Simulation summary

formula & case & method & remark & result \\
\hline
polar orthorhombic (Pca21) ZrO2 with Tm on 12.5% of the cation sites and compensating vacancies on 3.12% of the O sites & stress-free, one quasi-random Zr28Tm4O62 cell, single domain, axis 1 the long one and 3 along the polarization as counted from fluorite & DFT-HSE06 & not checked against measurements; the polar phase is strongly distorted & elastic tensor component C$_{11}$ 323 GPa; elastic tensor component C$_{22}$ 391 GPa; elastic tensor component C$_{33}$ 383 GPa; elastic tensor component C$_{23}$ 128 GPa; elastic tensor component C$_{13}$ 93 GPa; elastic tensor component C$_{12}$ 122 GPa \\
polar Pca2₁ phase of ZrO$_2$ with 18.8 cat.% Gd and compensating vacancies on 4.69% of O sites & at zero stress, single quasirandom Zr$_{26}$Gd$_6$O$_{61}$ supercell without domain walls, tensor axes: 1 long axis, 3 along P (P = 0 in fluorite) & r2SCAN+rVV10 & not checked against measurements; the polar phase is strongly distorted; a more distorted form of the stress-free polar phase is lower; linear only in small strains & elastic tensor component C$_{11}$ 303 GPa; elastic tensor component C$_{22}$ 369 GPa; elastic tensor component C$_{33}$ 359 GPa; elastic tensor component C$_{23}$ 133 GPa; elastic tensor component C$_{13}$ 96 GPa; elastic tensor component C$_{12}$ 131 GPa \\
titanium-doped wurtzite GaN (12.5% of the cation sites) with 4.17% compensating cation vacancies & σ = 0, monodomain, single SQS configuration, Ga$_{40}$Ti$_6$N$_{48}$ & DFT (LDA) & not checked against measurements & elastic tensor component C$_{11}$ 316 GPa; elastic tensor component C$_{12}$ 132 GPa; elastic tensor component C$_{13}$ 104 GPa; elastic tensor component C$_{33}$ 319 GPa; elastic tensor component C$_{44}$ 81 GPa \\
C-alloyed polar Pca2₁ Hf$_{0.5}$Zr$_{0.5}$O$_2$ with C on 6.25% of cation sites & at zero stress, single quasirandom Hf$_{15}$Zr$_{15}$C$_2$O$_{64}$ supercell without domain walls, tensor axes: 1 long axis, 3 along P (P = 0 in fluorite) & DFT (LDA) & not checked against measurements & elastic tensor component C$_{11}$ 374 GPa; elastic tensor component C$_{22}$ 368 GPa; elastic tensor component C$_{33}$ 379 GPa; elastic tensor component C$_{23}$ 132 GPa; elastic tensor component C$_{13}$ 129 GPa; elastic tensor component C$_{12}$ 146 GPa \\
Dy-substituted wurtzite GaN (4.17% cation-site substitution) & σ = 0, monodomain, single SQS configuration, Ga$_{46}$Dy$_2$N$_{48}$ & DFT-r2SCAN & not checked against measurements & elastic tensor component C$_{11}$ 339 GPa; elastic tensor component C$_{12}$ 131 GPa; elastic tensor component C$_{13}$ 101 GPa; elastic tensor component C$_{33}$ 365 GPa; elastic tensor component C$_{44}$ 91 GPa \\
polar Pca2₁ phase of Hf$_{0.5}$Zr$_{0.5}$O$_2$ with 6.25 cat.% La and compensating vacancies on 1.56% of O sites & one Hf$_{15}$Zr$_{15}$La$_2$O$_{63}$ quasi-random supercell as a single-domain (111) film, equibiaxial strain of +3%, Voigt axes set with 1 on the long axis and 3 on the polarization vector counted from the fluorite structure & DFT (LDA) & not checked against measurements & elastic tensor component C$_{11}$ 270 GPa; elastic tensor component C$_{22}$ 334 GPa; elastic tensor component C$_{33}$ 344 GPa; elastic tensor component C$_{23}$ 102 GPa; elastic tensor component C$_{13}$ 77 GPa; elastic tensor component C$_{12}$ 86 GPa \\
polar orthorhombic (Pca21) Hf0.5Zr0.5O2 with La on 6.25% of the cation sites, Ga on 6.25% of the cation sites and compensating vacancies on 3.12% of the O sites & stress-free, one quasi-random Hf14Zr14La2Ga2O62 cell, single domain, axis 1 the long one and 3 along the polarization as counted from fluorite & r2SCAN+rVV10 & not checked against measurements & elastic tensor component C$_{11}$ 337 GPa; elastic tensor component C$_{22}$ 338 GPa; elastic tensor component C$_{33}$ 352 GPa; elastic tensor component C$_{23}$ 121 GPa; elastic tensor component C$_{13}$ 112 GPa; elastic tensor component C$_{12}$ 134 GPa \\
Lu- and Nb-codoped o-ZrO$_2$ (Pca2₁), Lu at 12.5% and Nb at 12.5% of the cation sublattice & at zero stress, single quasirandom Zr$_{24}$Lu$_4$Nb$_4$O$_{64}$ supercell without domain walls, tensor axes: 1 long axis, 3 along P (P = 0 in fluorite) & DFT-r2SCAN & not checked against measurements & elastic tensor component C$_{11}$ 302 GPa; elastic tensor component C$_{22}$ 363 GPa; elastic tensor component C$_{33}$ 359 GPa; elastic tensor component C$_{23}$ 115 GPa; elastic tensor component C$_{13}$ 83 GPa; elastic tensor component C$_{12}$ 110 GPa \\